Computed values

With HISS, we obtain for Sb at the Si position in LaCu2GeSi (I4mm, #107) (1/5 substitution) a DOS within ~0.4 eV of EF of 0.185 states/eV per atom.

With DFT (r2SCAN), we obtain for LaPd3Ge (Imma, #74) a DOS within ~0.4 eV of EF of 0.482 states/eV per atom, a Hill shear modulus of 28.29 GPa, an E_Hill of 77.58 GPa, a Hill-averaged Poisson ratio of 0.371, a speed of sound (longitudinal, polycrystalline) of 3.964 km/s and a transverse wave speed cT in a polycrystalline solid of 1.795 km/s.

Calculations on Ni at the Pd position in palladium diselenide (PdSe2) (Pa-3, #205) (1/8 substitution) with DFT-PBEsol yield a DOS within ~0.4 eV of EF of 0.581 states/eV per atom.

With hybrid DFT (HSE06), we obtain for the neutral Ga vacancy in TlSe-type In0.5Ga0.5Se (32-atom supercell) a DOS within ~0.4 eV of EF of 0.300 states/eV per atom.

Calculations on Rh at the Ir position in Y2IrSi2 (C2/m, #12) (1/6 substitution) with r²SCAN+rVV10 yield a DOS within ~0.4 eV of EF of 0.559 states/eV per atom.

With hybrid DFT (HSE06), we obtain for Au4Ag4GaSn (C2) a DOS within ~0.4 eV of EF of 0.235 states/eV per atom and an energy relative to the composition-weighted average of Au2Ag2Ga and Au2Ag2Sn in their C2/c forms of 5.948 meV/atom.

With DFT (r2SCAN), we obtain for neutral antisite Ni on the Cu sublattice (next to 4 Ag, 4 Cu and 4 Sn) in Ag2Cu3NiSn2 (Pmm2, #25) (32-atom supercell) a DOS within ~0.4 eV of EF of 0.364 states/eV per atom.

With DFT (LDA), we obtain for a neutral V-on-Cr antisite in VCr4Al (F-43m) (24-atom cell) a DOS within ~0.4 eV of EF of 0.614 states/eV per atom.